{"formula": "InGa3As4", "sg": "Pm", "case": "neutral In interstitial, 32-atom cell", "xc": "r²SCAN", "remark": "doubtful: a label or description may not fit the structure that was computed", "maximum host-atom displacement [angstrom]": 2.511}
{"formula": "InGa5N5As", "sg": "Cm", "case": "neutral Cu interstitial, 36-atom cell", "xc": "r²SCAN", "maximum host-atom displacement [angstrom]": 0.734}
{"formula": "trigonal Zn5CdSeTe5", "sg": "P3m1, #156", "case": "neutral O_i defect, 48 atoms per supercell", "xc": "r²SCAN", "maximum host-atom displacement [angstrom]": 0.432}
{"formula": "rhombohedral FeInZn3O6", "sg": "R3m, #160", "case": "neutral Cu_i defect, 33 atoms per supercell", "xc": "GGA-PBEsol", "remark": "not the ground state", "maximum host-atom displacement [angstrom]": 0.969}
{"formula": "tetragonal Pd6VSb", "sg": "P4/mmm, #123", "case": "neutral C_i defect, 32 atoms per supercell", "xc": "r²SCAN", "maximum host-atom displacement [angstrom]": 0.333}
{"formula": "monoclinic InNaK2P2", "sg": "C2/c, #15", "case": "neutral P_i defect, 24 atoms per supercell", "xc": "GGA-PBEsol", "maximum host-atom displacement [angstrom]": 1.087}
{"formula": "cubic dicalcium nitride hydride", "sg": "Fd-3m, #227", "case": "neutral H_i defect, 32 atoms per supercell", "xc": "r²SCAN", "maximum host-atom displacement [angstrom]": 0.409}
{"formula": "monoclinic Cu2Sc6O", "sg": "P2_1/c, #14", "case": "neutral H_i defect, 36 atoms per supercell", "xc": "r²SCAN", "maximum host-atom displacement [angstrom]": 0.047}